First-principles data

Compound & Space group & Case & Method & Result \\
\hline
m-LiMnO₂ & - & - & DFT-HSE06 & calculated min. direct gap 3.73 eV \\
orthorhombic NbPdB & Pnma, orthorhombic & (001) surface plane & DFT-r2SCAN & specific surface energy 2.59 J m-2 \\
GdNi4In & F-43m & - & DFT-r2SCAN & formation energy -0.34 eV/atom \\
trigonal Ti₃MoGa₂ & P3̄m1, trigonal & - & DFT-PBEsol & formation energy -0.48 eV/atom \\
LiMn2Ni9 & P4/mmm & - & DFT-r2SCAN & bulk elastic modulus 173 GPa \\
tetragonal Ba₃Y₂O₆ & I4/mmm, tetragonal & (101) surface plane & DFT-r2SCAN & ionization potential (IP) 4.15 eV \\
rhombohedral ScIn₃Te₆ & R3, rhombohedral & - & r2SCAN+rVV10 & bulk elastic modulus 52 GPa \\
monoclinic VReOF₅·4H₂O & P2₁, monoclinic & - & r2SCAN+U+rVV10 & G-modulus 28 GPa; modulus of elasticity in tension 66 GPa \\